At the r2SCAN+rVV10 level, Ba2PdAuBi2 intermetallic in P-6m2, hexagonal shows a Ba 5d projected DOS at the Fermi level (states/eV per Ba atom) of 0.15, a Pd 4d projected DOS at the Fermi level (states/eV per Pd atom) of 0.27, an Au 5d projected DOS at the Fermi level (states/eV per Au atom) of 0.063, a Bi 6s projected DOS at the Fermi level (states/eV per Bi atom) of 0.009 and a Bi 6p projected DOS at the Fermi level (states/eV per Bi atom) of 0.39.
According to r2SCAN, As1 La5 Si2 in I4/mcm, tetragonal has a La 5d projected DOS at the Fermi level (states/eV per La atom) of 0.82, a La 4f projected DOS at the Fermi level (states/eV per La atom) of 0.089, a Si 3p projected DOS at the Fermi level (states/eV per Si atom) of 0.14, an As 4s projected DOS at the Fermi level (states/eV per As atom) of 0.022 and an As 4p projected DOS at the Fermi level (states/eV per As atom) of 0.14.
At the r2SCAN level, SrAu2ZnSi (strontium gold zinc silicide) in I-4m2, tetragonal shows a Sr 4d projected DOS at the Fermi level (states/eV per Sr atom) of 0.44, an Au 5d projected DOS at the Fermi level (states/eV per Au atom) of 0.075, a Zn 3d projected DOS at the Fermi level (states/eV per Zn atom) of 0.007 and a Si 3p projected DOS at the Fermi level (states/eV per Si atom) of 0.48.
According to r2SCAN, Nb6FeRu5 intermetallic in C2/m, monoclinic has a Nb 4d projected DOS at the Fermi level (states/eV per Nb atom) of 1.07, a Fe 3d projected DOS at the Fermi level (states/eV per Fe atom) of 0.34 and a Ru 4d projected DOS at the Fermi level (states/eV per Ru atom) of 0.70.
According to r2SCAN+rVV10, Y6Bi2AsTe3 in C2/m has an Y 4d projected DOS at the Fermi level (states/eV per Y atom) of 0.59, a Bi 6s projected DOS at the Fermi level (states/eV per Bi atom) of 0.005, a Bi 6p projected DOS at the Fermi level (states/eV per Bi atom) of 0.083, an As 4s projected DOS at the Fermi level (states/eV per As atom) of 0.003, an As 4p projected DOS at the Fermi level (states/eV per As atom) of 0.033 and a Te 5s projected DOS at the Fermi level (states/eV per Te atom) of 0.003.
At the r2SCAN level, SrCa6Mg6 intermetallic in Immm, orthorhombic shows a Sr 4d projected DOS at the Fermi level (states/eV per Sr atom) of 0.94 and a Ca 3d projected DOS at the Fermi level (states/eV per Ca atom) of 0.80.
At the r2SCAN level, Sc2MoRu3 intermetallic in Cmmm, orthorhombic shows a Sc 3d projected DOS at the Fermi level (states/eV per Sc atom) of 0.14, a Mo 4d projected DOS at the Fermi level (states/eV per Mo atom) of 0.78 and a Ru 4d projected DOS at the Fermi level (states/eV per Ru atom) of 0.27.
According to r2SCAN, Pt2CuGe (platinum copper germanide) in Cmcm, orthorhombic has a Pt 5d projected DOS at the Fermi level (states/eV per Pt atom) of 0.22, a Cu 3d projected DOS at the Fermi level (states/eV per Cu atom) of 0.14, a Ge 4s projected DOS at the Fermi level (states/eV per Ge atom) of 0.075 and a Ge 4p projected DOS at the Fermi level (states/eV per Ge atom) of 0.28.